Simulation summary

| Crystal | Space group | Theory | DOS at EF [per eV per atom] |
|---|---|---|---|
| Sc5Co2Ni | I4/mcm | r²SCAN | 0.66 |
| tetragonal Bi2O6Ru | P42/mnm | r²SCAN | 0.21 |
| trigonal CNSnZr3 | P-3m1 | r²SCAN | 0.22 |
| orthorhombic FeHfSi | Pnma | r²SCAN | 0.21 |
| trigonal Hg2Li3Mg | P-3m1 | r²SCAN | 0.29 |
| orthorhombic MnNiRh3 | Pnma | r²SCAN | 1.07 |
| Sr3Ce2UP6 | C2/m | r²SCAN+rVV10 | 0.89 |
| cubic GaGeNi6 | Fm-3m | r²SCAN | 0.63 |
| monoclinic Ga2Rh8V | C2/m | r²SCAN | 0.79 |
| tetragonal CaMg4Pd2 | P42/mnm | r²SCAN | 0.43 |
| rhombohedral Rh3Si2Zn2 | R-3m | r²SCAN | 0.45 |
| tetragonal AlB2W2 | P4/mbm | r²SCAN | 0.35 |
| trigonal ordered Rb0.5K0.5Hg0.5Zn0.5As | P3m1 | r²SCAN+rVV10 | 0.022 |
| orthorhombic MgPtSi | Pnma | r²SCAN | 0.28 |
| tetragonal O5Sb5Sm9 | P4/n | r²SCAN | 0.24 |
| tetragonal Rh2SnY5 | I4/mcm | r²SCAN | 0.91 |